O vacancy in the vicinity of the a-InGaZnO₄/a-SiO₂ interface, 1.6 Å into the amorphous SiO2 from interface 1, total charge 0, reaction: the O vacancy + H2 → 2 H on its cations | r2SCAN + transition-state theory with a kT/h prefactor (remark: one path at one site in one model; the bonds that change differ from those named; may include a change elsewhere in the stack; not checked against measurements) | decadic logarithm of the forward rate constant in 1/s, corrected for zero-point energy, at 125 °C -9.3 | decadic logarithm of the forward rate constant in 1/s, corrected for zero-point energy, at 400 °C 0.0 | log10 of the backward rate constant in s⁻¹, including ZPE correction, at 125 °C -12.3 | log10 of the backward rate constant in s⁻¹, including ZPE correction, at 400 °C -1.8